Calculations on the reaction 2 Ni(tmeda)Cl2(g) + 8/7 SiH3CH3(g) → Ni2Si(s) + 2 tmeda(g) + 1/7 SiCl4(g) + 8/7 CH3(g) + 24/7 HCl(g) (tmeda: tetramethylethylenediamine) with optB88-vdW//rev-vdW-DF2 (remark: this method missed its lab check, putting depositions too far uphill) yield an electronic reaction energy of 2.09 eV, a reaction free energy with each gas at 1 bar (200 °C) of -0.94 eV, a reaction free energy with each gas at 1 bar (300 °C) of -1.49 eV and a reaction free energy with each gas at 1 bar (400 °C) of -2.05 eV.
With RPBE//rev-vdW-DF2, we obtain for the reaction 5/2 AlH3(N(CH3)3)(g) + 1/2 [RuF5]2(g) → Ru(s) + 5/2 AlHF2(g) + 5/2 N(CH3)3(g) + 5/2 H2(g) (remark: this method missed its lab check, putting depositions too far uphill) an electronic reaction energy of -9.26 eV, a reaction free energy with each gas at 1 bar (200 °C) of -12.55 eV, a reaction free energy with each gas at 1 bar (300 °C) of -13.17 eV and a reaction free energy with each gas at 1 bar (400 °C) of -13.80 eV.
With r2SCAN+rVV10//rev-vdW-DF2, we obtain for the reaction Mo(N(CH3)2)4(g) + 8 HCOOH(g) → Mo(s) + 16 CO(g) + 20 H2(g) + 2 N2(g) (remark: this method missed its lab check, putting depositions too far uphill) an electronic reaction energy of 24.84 eV, a reaction free energy with each gas at 1 bar (200 °C) of 1.26 eV, a reaction free energy with each gas at 1 bar (300 °C) of -2.63 eV and a reaction free energy with each gas at 1 bar (400 °C) of -6.56 eV.
With optB88-vdW//rev-vdW-DF2, we obtain for the reaction Rh(C2H4)2(acac)(g) + 14 HCOOH(g) → Rh(s) + 23 CO(g) + 29/2 H2(g) + 7 H2O(g) (acac: acetylacetonate) (remark: this method missed its lab check, putting depositions too far uphill) an electronic reaction energy of 24.01 eV, a reaction free energy with each gas at 1 bar (200 °C) of 0.00 eV, a reaction free energy with each gas at 1 bar (300 °C) of -4.12 eV and a reaction free energy with each gas at 1 bar (400 °C) of -8.25 eV.
With r2SCAN+rVV10//rev-vdW-DF2, we obtain for the reaction Ir(acac)3(g) + 9/2 Zn(C2H5)2(g) → Ir(s) + 9/2 Zn(g) + 27/2 C2H4(g) + 6 CO(g) + 6 H2(g) (acac: acetylacetonate) (remark: this method missed its lab check, putting depositions too far uphill) an electronic reaction energy of 22.96 eV, a reaction free energy with each gas at 1 bar (200 °C) of 4.27 eV, a reaction free energy with each gas at 1 bar (300 °C) of 0.88 eV and a reaction free energy with each gas at 1 bar (400 °C) of -2.49 eV.
Calculations on the reaction Mo(s) + MoO2Br2(g) → MoBr2(s) + MoO2(s) with RPBE//rev-vdW-DF2 (remark: this method missed its lab check, putting depositions too far uphill) yield an electronic reaction energy of -0.66 eV, a reaction free energy with each gas at 1 bar (200 °C) of 0.54 eV, a reaction free energy with each gas at 1 bar (300 °C) of 0.78 eV and a reaction free energy with each gas at 1 bar (400 °C) of 1.01 eV.
Calculations on the reaction Ti(N(CH3)2)3Cp(g) + 2/3 Si3H8(g) → TiSi2(s) + 3 CH3NCH2(g) + 5/2 C2H4(g) + 5/3 H2(g) with rev-vdW-DF2 (remark: this method missed its lab check, putting depositions too far uphill) yield an electronic reaction energy of 3.66 eV, a reaction free energy with each gas at 1 bar (200 °C) of -0.42 eV, a reaction free energy with each gas at 1 bar (300 °C) of -1.21 eV and a reaction free energy with each gas at 1 bar (400 °C) of -1.99 eV.
Calculations on the reaction 3 RhCp(CO)2(g) + 4 SiH3CH3(g) → Rh3Si4(s) + 19/5 CpH(g) + 6 CO(g) + 81/10 H2(g) with r2SCAN+rVV10//rev-vdW-DF2 (remark: this method missed its lab check, putting depositions too far uphill) yield an electronic reaction energy of 2.87 eV, a reaction free energy with each gas at 1 bar (200 °C) of -4.19 eV, a reaction free energy with each gas at 1 bar (300 °C) of -5.46 eV and a reaction free energy with each gas at 1 bar (400 °C) of -6.73 eV.